formula & symmetry & system & functional & calculated energy band gap [eV] \\
\hline
SrMg2As2 & P-3m1 & (11-20) surface, 13.2 Å film & DFT-HSE06 & 1.92 \\